Formula; Case; Functional; Result
a 5-atom Al cluster on monolayer MoSe2; lowest heaped or upright form; r2SCAN+rVV10; "shortest Al-Al distance within the cluster 2.58 Å; shortest distance to a surface Se atom 2.64 Å; net Bader charge on the cluster 1.15 e; net Hirshfeld spin moment on the cluster 0.3 μB; adhesion energy against the free cluster frozen in this shape (positive if bound) 1.83 eV"
a 5-atom Al cluster on hydroxylated monoclinic HfO2(-111), with 2.3 terminal OH and 2.3 bridging OH per nm²; lowest heaped or upright form; r2SCAN+rVV10; "shortest Al-Al distance within the cluster 2.46 Å; shortest distance to a surface O atom 1.83 Å; net Bader charge on the cluster 2.22 e; net Hirshfeld spin moment on the cluster 0.6 μB; adhesion energy against the free cluster frozen in this shape (positive if bound) 6.56 eV"